compound; symmetry; method; remark; result
OsCu48Sn15 intermetallic; Fmm2, no. 42; r2SCAN; -; formation energy from the elements 0.06 eV per atom
(10-11) Sb4SiSe7 surface; P-3m1, no. 164; r²SCAN+rVV10; perhaps lowered by a distortion; surface energy γ 0.30 J m-2